Q: What does PBEsol (partly with r²SCAN force constants) + T-matrix and Boltzmann transport give for gallium-site vanadium in beta-Ga2O3 (octahedral Ga site, +2 charge state, free-carrier scattering neglected, defect concentration 1×10²⁰ cm⁻³, directionally averaged) (remark: the same calculation in r2SCAN missed its lab check on dopants that give free carriers; the defect's scattering is probably a little low; the change in the bonds probably reaches beyond the atoms calculated; probably a little high, from the phonon mesh)?
A: The relative decrease in lattice thermal conductivity κ_L at room temperature is 20 % and the defect contribution to the thermal resistivity at room temperature is 15 m K/kW.